{"compound": "2H-CuYO2", "system": "+1% biaxial strain in the (0001) plane", "method": "r²SCAN", "calculated energy band gap [eV]": 2.93, "measured": "unstrained CuYO2 (phase not stated): optical gap 3.5 eV"}
{"compound": "monoclinic NiSr2BaO4", "space_group": "C2/c, #15", "method": "revM11", "calculated energy band gap [eV]": 9.13}
{"compound": "WO3", "space_group": "Pbcm", "system": "+0.75% uniaxial strain along [100]", "method": "WC", "calculated energy band gap [eV]": 0.84, "measured": "WO3 (P21/c): band gap 2.7 eV (n-type)"}
{"compound": "cubic InSrF6", "space_group": "Fm-3m, #225", "method": "HSE", "calculated energy band gap [eV]": 0.00}